DFT results

RhSi (rhodium silicide) (space group No. 62), Br trapped at a vacancy of Si; r2SCAN (remark: not checked against measurements; the lowest interstitial has a host atom off its site, which may take a high barrier to reach; the small cell strains the interstitial, raising its energy); common logarithm of the vacancy content per matrix atom that puts half of the Br in Br–vacancy complexes at 100 °C: -70.9; common logarithm of the vacancy content per matrix atom that puts half of the Br in Br–vacancy complexes at 400 °C: -39.2; common logarithm of the vacancy content per matrix atom that puts half of the Br in Br–vacancy complexes at 800 °C: -24.5